First-principles data

Cu2CoCrO4 in C2/m, No. 12, -1.2% biaxial strain in the (001) plane
functional: PBEsol+DMFT
calculated band gap: 1.01 eV

IrAl7 in Cmmm
functional: DFT-PBEsol
remark: without LO-TO splitting
highest zone-center phonon frequency: 378 cm⁻¹